Calculated properties

With PBEsol, we obtain for a (10-10) slab of Bi2 Li3 Nd1 [No. 164] (8.1 Å film) an E_vac − E_F of 3.78 eV.

With PET-OMAD-S (machine-learned potential), we obtain for Sn2GeSe3 [P3m1] an elastic tensor component C44 of 17.07 GPa, a Poisson's ratio ν_H in the Hill approximation of 0.358, a longitudinal wave speed c_L in a polycrystal of 3.143 km/s, a S-wave velocity of the polycrystalline material of 1.478 km/s and a Debye temperature (elastic) of 170.2 K.

With r²SCAN, we obtain for Hf2ZrNbN4 [R-3m] a formation energy per atom of -1.72 eV per atom.

Calculations on a neutral Zn vacancy defect (v_Zn) (6-fold site) in Ga3 Sr3 Zn8 [No. 2] (28-atom cell, from the pure elements) with HSE06 (remark: doubtful: it includes the strain energy of another functional's geometry) yield a ΔE_f of 0.81 eV.

Calculations on a (100) slab of Ga2 Ni5 Sb1 [No. 139] (3.7 Å film) with PBEsol+DMFT yield a long-time d-shell moment in the paramagnet (maximum over sites) of 0.136 μB, a maximum equal-time d-shell moment of 0.989 μB and a quasiparticle mass enhancement 1/Z of 1.573.

With OFR2, we obtain for a neutral Sn vacancy (next to 3 Si and 1 Sn) in Sn2Ge2Si3 [Cm] (42-atom cell, from the pure elements) (remark: doubtful: it includes the strain energy of another functional's geometry) a ΔE_f of 1.20 eV.

With TM, we obtain for a neutral S vacancy defect (v_S) (next to 3 W) in Nb1 S4 Se4 W3 [No. 187] (36-atom cell, from the pure elements) (remark: doubtful: it includes the strain energy of another functional's geometry) a ΔE_f of 3.80 eV.

With PBEsol, we obtain for a neutral Sc vacancy defect (v_Sc) in Ag1 Sc1 Zn2 [No. 216] (32-atom cell) an electronic density of states near the Fermi level (within about 0.4 eV) of 0.431 states/eV per atom.

With LDA, we obtain for Mo1 Nb3 Ru2 [No. 65] an electronic density of states near the Fermi level (within about 0.2 eV) of 0.795 states/eV per atom.

Calculations on a (100) slab of Au1 Fr1 Se1 [No. 63] (10.9 Å film) with PBEsol yield a calculated bandgap energy of 1.48 eV.

Calculations on neutral interstitial Pd (Pd_i) in F6 Pd1 Sr1 [No. 148] (32-atom cell, from the pure elements) with PBEsol (remark: doubtful) yield a ΔE_f of 1.83 eV.

Calculations on a (10-10) slab of Cs1 K1 Na2 Te2 [No. 164] (13.9 Å film) with mBEEF yield an IP of 4.36 eV.

With r²SCAN, we obtain for Cd incorporated on the Pd sublattice (Cd_Pd) (next to 5 Pd and 5 Ti) in Pd5 Ti3 [No. 123] (5% Cd) a cell length a of 3.287 angstrom, a unit cell dimension c of 11.48 angstrom, a mean dopant–neighbour distance over the 10 closest atoms of 2.795 angstrom and an atomic volume change ΔΩ/Ω_0 of 0.945 %.

With v2-sregTM, we obtain for Zr incorporated on the Ta sublattice (Zr_Ta) in CrB-type tantalum monoboride (1 in 14) an electronic density of states near the Fermi level (within about 0.4 eV) of 0.194 states/eV per atom.

With PET-MAD-S 1.6 (machine-learned potential), we obtain for Ga1 Ru2 Sc4 Zn1 [No. 166] a Hill shear modulus of 49.78 GPa, an aggregate Young's modulus Y (VRH) of 128.9 GPa, an elastic tensor component C11 of 172.4 GPa, an elastic tensor component C12 of 70.70 GPa, an elastic tensor component C13 of 70.10 GPa and an elastic tensor component C33 of 177.5 GPa.

With rVV10, we obtain for Ga incorporated on the W sublattice (Ga_W) (site 2 of 3) in Nb1 Se4 Te4 W3 [No. 156] (1 in 9) an electronic density of states near the Fermi level (within about 0.4 eV) of 0.449 states/eV per atom.